r²SCAN predicts that CoPt2NiSi2 (R3m) (at 6 GPa) has a lattice constant a of 4.050 Å, a lattice constant c of 17.52 Å, a density of 11.28 g/cm³, a mean distance to the nearest neighbour of 2.296 Å, a shortest distance from Si to its first shell of neighbours of 2.214 Å and a longest distance from Si to its first shell of neighbours of 2.819 Å.
GGA-PBE gives ordered Sn₀.₇₅Ge₀.₂₅O₂ (Immm, orthorhombic) a lattice constant a of 6.302 Å, a lattice constant b of 6.694 Å, a lattice constant c of 6.717 Å, a density of 6.527 g/cm³, a mean distance to the nearest neighbour of 1.989 Å and a shortest distance from O to its first shell of neighbours of 1.936 Å.
GGA-PBEsol predicts that Ge₂O₆TaTi (P4/mmm, tetragonal) has a lattice constant a of 3.945 Å, a lattice constant c of 7.805 Å, a density of 6.427 g/cm³ and a mean distance to the nearest neighbour of 2.054 Å.
PBE+U gives CdCu₅O₆V (Cc, monoclinic) a lattice constant a of 5.584 Å, a lattice constant b of 9.701 Å, a lattice constant c of 11.34 Å and a β of the conventional cell of 90.40 °.
GGA-PBE gives Al₂LaO₆Y (R32, rhombohedral) a lattice constant a of 5.362 Å, a lattice constant c of 13.00 Å, a density of 5.813 g/cm³, a mean distance to the nearest neighbour of 2.003 Å, a shortest distance from O to its first shell of neighbours of 1.907 Å and a longest distance from O to its first shell of neighbours of 1.932 Å.
r²SCAN predicts that AlGa₄NP₄ (R3m, rhombohedral) has a lattice constant a of 3.714 Å, a lattice constant c of 45.75 Å, a density of 4.045 g/cm³ and a mean distance to the nearest neighbour of 2.229 Å.
PBE+U predicts that MoNiO₇V (P1̄, triclinic) has a lattice constant a of 5.583 Å, a lattice constant b of 6.510 Å and a lattice constant c of 8.384 Å.
PBE+U predicts that K2NaCr8O17 (Cm) has a lattice constant a of 15.35 Å, a lattice constant b of 3.864 Å, a lattice constant c of 11.87 Å and a β of the conventional cell of 95.40 °.
GGA-PBEsol predicts that ordered Ta₀.₈Nb₀.₂N (Amm2, orthorhombic) (-2% (001) biaxial strain) has a lattice constant a of 2.810 Å, a lattice constant b of 2.867 Å, a lattice constant c of 25.64 Å, a density of 14.26 g/cm³, a mean distance to the nearest neighbour of 2.185 Å and a shortest distance from Nb to its first shell of neighbours of 2.190 Å.
Experiment gives RbMnF3 (Pm-3m) a = 4.25 Å (cubic, X-ray diffraction) and a density of 4.3 g/cm³ (298 K, X-ray density). LDA gives cubic perovskite rubidium manganese fluoride a lattice constant a of 4.121 Å, a density of 4.683 g/cm³, a mean distance to the nearest neighbour of 2.231 Å, a shortest distance from Rb to its first shell of neighbours of 2.914 Å and a longest distance from Rb to its first shell of neighbours of 2.914 Å.
r²SCAN predicts that HfN₂Nb (Cm, monoclinic) has a lattice constant a of 16.36 Å, a lattice constant b of 3.141 Å, a lattice constant c of 5.505 Å, a density of 11.14 g/cm³, a mean distance to the nearest neighbour of 2.205 Å and a β of the conventional cell of 108.8 °.
GGA-PBEsol gives Fe5Co2MnNi2 (P4/mmm) a lattice constant a of 2.850 Å, a lattice constant c of 13.48 Å, a density of 8.640 g/cm³, a mean distance to the nearest neighbour of 2.416 Å, a shortest distance from Mn to its first shell of neighbours of 2.424 Å and a longest distance from Mn to its first shell of neighbours of 2.850 Å.